DFT results

homogeneous gas reaction WOCl₄ + H₂ → WH(OH)Cl₄ (addition route) / PBE0-D3(BJ)//ωB97X-D3(BJ) (remark: not checked against measurements) / singlet TS enthalpy relative to isolated reactants (T = 298 K): 183.9 kJ mol⁻¹
Si₂ON₂ in Cmc2₁, silver at an interstitial site / r2SCAN with HSE06 band edges (remark: a lower state may be missing; the carriers may be the host's own; such peaks were too low in GaN) / PL band maximum ħω_max for radiative capture of a VBM hole in charge state -1: 3.14 eV